DFT results

Q: What does PBEsol give for K2TiWO6 [Amm2]?
A: The calculated direct band gap is 1.084 eV.

Experiment gives unstrained AlAs (cubic, F-43m) a smallest direct gap of 2.95 eV.
Q: What does PBE0@PBE give for zinc-blende aluminum arsenide (-4.5% biaxial strain parallel to (001), zero out-of-plane strain)?
A: The calculated direct band gap is 3.916 eV.

In experiments on unstrained SrTiO3 (Pm-3m), the smallest direct gap is 3.74 eV (photoelectrolysis quantum efficiency).
Task: estimate the optB88-vdW result for cubic strontium titanium oxide [Pm-3m] (uniaxial strain ∥ [111]: +0.75%).
Answer: calculated direct band gap 2.186 eV

Q: What does PBEsol give for Li4Cd2SnGeS8 [Pm] (at p = 2 GPa)?
A: The calculated direct band gap is 2.161 eV.